## clean (001) surface of C54-phase TiSi2 compared with an amorphous HfO2 surface bearing 6.7 OH/nm², initial uptake of tetrakis(dimethylamido)hafnium after the inhibitor bis(dimethylamino)dimethylsilane (100 Pa; a layer with a one-molecule gap in each cell wherever it stays), precursor at 10 Pa
transition-state theory on optB88-vdW//r²SCAN+rVV10 (no better than guessing on published processes) results
remark: r2SCAN+rVV10 missed its lab check on sticking probabilities; first steps on ideal surfaces, not a film's selectivity; one patch of a glass that a learned potential made; the slab has a lower form; this approach missed its lab check on selectivity; uptake on HfO2 may be too high; uptake on TiSi2(001) may be too high
log10 of the uptake rate ratio, TiSi2(001) versus HfO2, 150 °C: 0.0
log10 of the uptake rate ratio, TiSi2(001) versus HfO2, 250 °C: 0.0
log10 of the uptake rate ratio, TiSi2(001) versus HfO2, 350 °C: 0.0